First-principles data

Cleavage through a sheet of Sc on Co sites in the (111) plane of CoSi2 in Fm-3m (fluorite-type structure, 2.05 Sc per nm² or 1 per 4 primitive cells of the plane, neutral cell, cut between atomic planes 1.53 Å apart, with Si outermost on both sides) was studied in r²SCAN (remark: not checked against measurements), where its relaxed ΔW_sep per Sc atom (bulk-to-surface E_seg, negative if embrittling) equals -2.21 eV, its relaxed (W_sep − W_sep,pure)/W_sep,pure equals -21.6 % and its relaxed cleavage energy (sum over both faces) equals 2.63 J/m².